Calculated properties

| formula | system | functional | remark | Fermi contact term of the ¹H hyperfine interaction [MHz] | smallest-magnitude eigenvalue of the ¹H hyperfine matrix [MHz] | second-strongest principal hyperfine coupling to the hydrogen-1 nucleus [MHz] | ¹H HFCC (largest-magnitude principal component) [MHz] |
|---|---|---|---|---|---|---|---|
| amorphous InGaZnO4 of low density (5.53 g/cm³) | H atom (neighbours Zn at 1.78 Å (which has 4 O), In at 2.15 Å (6 O); nearest O at 2.10 and 2.46 Å) at interstitial H (charge 0; as H on metal; nearest metals Zn at 1.8 Å, In at 2.2 Å, In at 3.0 Å, Zn at 3.1 Å and Zn at 3.3 Å) | r2SCAN meta-GGA | a learned potential made the glass; the structure isn't a minimum in HSE06; this form is never the stable one in HSE06 | 838 | 833 | 838 | 843 |